LAK on r2SCAN geometries predicts that an O atom (bonded to 2 In and 1 Ga; 3.47 Å from the defect) at an O vacancy holding one H (charge +1; as H on metal; the missing O was bonded to 1 In, 1 Ga and 1 Zn; nearest metals Ga at 1.7 Å, In at 2.3 Å, Zn at 2.4 Å, In at 3.3 Å and Zn at 3.3 Å) in non-crystalline In–Ga–Zn oxide with [In]:[Ga]:[Zn] = 2:1:2 (remark: such values missed their lab check; a learned potential made the glass) has a nuclear quadrupole coupling constant C_Q of ¹⁷O of 4.22 MHz.
r2SCAN on r2SCAN+rVV10 geometries gives a surface O atom (bonded to 3 Mg, and to Ti of the adsorbate; 0.1 Å above the adsorbate-free surface's top heavy atom) beside the adsorbed product of the step O-H* + TiCl4 → O-TiCl3* + HCl on hydroxylated MgO(111), with 13.1 bridging OH per nm² (coverage 1.09 per nm²) (remark: the product may have lower forms) a ground-state Bader charge of O of -1.25 e and a final-state Bader charge of O, including the core-hole charge of -0.79 e.